{"compound": "P3 Sb4 Se1", "space_group": "Pm, #6", "method": "DFT-r2SCAN", "cell volume per atom [Å³ per atom]": 24.7}
{"compound": "Bi2 Ge3 O9", "space_group": "P63/m, #176", "system": "carbon substitutional on germanium, substituted fraction x = 1/6", "method": "DFT-PBEsol", "substitution energy [eV]": 2.10}
{"compound": "palladium monoselenide (PdSe)", "system": "slab model of the (11-20) surface, ca. 11 Å thick", "method": "DFT-PBEsol", "lattice constant a [Å]": 3.435, "b-axis length [Å]": 6.542, "⟨dNN⟩ [Å]": 2.483, "z_max − z_min of the atomic positions [Å]": 9.056}
{"compound": "B4 Fe1 Hf1 (010) surface", "space_group": "Cmmm, #65", "system": "thickness t = 9.0 Å", "method": "DFT-r2SCAN", "work function Φ [eV]": 4.71}
{"compound": "Li2 Mg1 S4 Zr1", "space_group": "P2/m, #10", "method": "PET-MAD-S 1.6 (machine-learned potential)", "Hill-averaged shear modulus GH [GPa]": 36.84, "modulus of elasticity (Hill average) [GPa]": 90.39, "maximum zone-centre phonon frequency ω_max of the modelled cell [cm⁻¹]": 361.3, "Poisson's ratio from the Hill-averaged bulk and shear moduli": 0.227, "polycrystalline longitudinal sound velocity [km/s]": 5.907, "aggregate shear-wave velocity VS [km/s]": 3.511}
{"compound": "ZrTi3Zn8", "space_group": "P3m1", "method": "SOGGA11", "density of states N(E) averaged over approximately EF ± 0.4 eV [states/eV per atom]": 0.769, "electron spin polarization in an energy window around EF [%]": -6.72, "largest on-site spin moment [μ_B]": 0.913}
{"compound": "Fe2 Ir1 Rh6", "space_group": "C2/m, #12", "method": "PBEsol+DMFT", "maximum dynamically screened moment of a d shell in the paramagnetic state [μ_B]": 2.177, "largest instantaneous d-shell magnetic moment [μ_B]": 2.629}
{"compound": "Al2 Ba1 S2 Se2", "space_group": "Cccm, #66", "system": "arsenic substitutional on sulfur, substituted fraction x = 1/8", "method": "DD-r2SCANH", "theoretical HOMO-LUMO energy gap ΔEHL [eV]": 2.103, "total magnetization of the cell [μ_B]": 1, "largest on-site spin moment [μ_B]": 0.365}
{"compound": "In2 La6 N1", "space_group": "Fm-3m, #225", "method": "DFT-PBEsol", "density of states N(E) averaged over approximately EF ± 0.4 eV [states/eV per atom]": 1.048}
{"compound": "InGa3N2As2", "space_group": "P3m1", "system": "(11-20) surface, 3.6 Å film", "method": "DFT-r2SCAN", "theoretical direct band gap [eV]": 2.215}
{"compound": "Ta4W3Mo4", "space_group": "C2/m", "system": "(100) surface, 14.3 Å film", "method": "SG4", "remark": "doubtful: it includes the strain energy of another functional's geometry", "specific surface energy [J m⁻²]": 3.53}
{"compound": "Mo3 Ti4", "system": "slab model of the (10-11) surface, ~11 Å thick ({433} of the parent cubic lattice), outermost Ti replaced by Nb", "method": "DFT-r2SCAN", "density of states N(E) averaged over approximately EF ± 0.2 eV [states/eV per atom]": 1.405}